{"compound": "BaN", "space_group": "C2/m", "method": "r²SCAN+rVV10", "elastic tensor component C44 [GPa]": 19.0, "elastic tensor component C55 [GPa]": 21.8, "elastic tensor component C66 [GPa]": 23.3, "elastic tensor component C15 [GPa]": 9.7, "elastic tensor component C25 [GPa]": -0.9, "elastic tensor component C35 [GPa]": 21.1}